| Crystal | Symmetry | Case | Method | Distance between Ti and its nearest neighbor P in the +4 charge state [angstrom] | Distance between Ti and its nearest neighbor P in the +3 charge state [angstrom] | Distance between Ti and its nearest neighbor Al in the +2 charge state [angstrom] | Distance between Ti and its nearest neighbor Al in the +1 charge state [angstrom] |
|---|---|---|---|---|---|---|---|
| Al3InP4 | P-43m | point defect Ti_i, chemically ordered alloy | DFT-r2SCAN | 2.32 | 2.35 | 2.62 | 2.59 |